r2SCAN+rVV10 gives neutral Vac(Nb) (8-fold site) in tetragonal Ta₃Nb₄Fe (P4/mmm) (32-atom supercell, referenced to the pure elements) (remark: doubtful: it includes the strain energy of another functional's geometry) an E_f of 3.4 eV.
r²SCAN predicts that tetragonal Zn₄SSePoTe (I4̄) has a formation energy from the elements of -0.6 eV/atom.